Computed values

Compound  Space group  Case  Theory  Remark  Hafnium-177 hyperfine interaction tensor eigenvalue closest to zero [MHz]  Intermediate-magnitude principal value of the ¹⁷⁷Hf hyperfine tensor [MHz]  Largest-magnitude principal value of the ¹⁷⁷Hf hyperfine tensor [MHz]
HfO2  Pca21  C on O's site next to F on O's site, charge 0, spin 1/2, on the O site with 3 Hf at a mean 2.10 Å and the O site with 4 Hf at a mean 2.18 Å, about C1 symmetry, nucleus: Hf with 6 O at 2.04 to 2.29 Å and 1 C at 2.23 Å, 2.23 Å from the atom with the most spin  HSE  this charge is never the stable one; the electron may be partly the host's own; the isotropic part lacks core polarization  42.7  45.5  64.0
ordered Hf$_{0.5}$Zr$_{0.5}$O$_{2}$  Pc, No. 7  W dopant on a Hf site, polar orthorhombic phase, Hf and Zr in alternate (001) planes, charge 0, spin 1, about C1 symmetry, nucleus: Hf with 7 O at 2.05 to 2.25 Å, 3.53 Å from the atom with the most spin  HSE  hardly checked against measurements for such a metal; the isotropic part lacks core polarization  4.94  5.20  6.08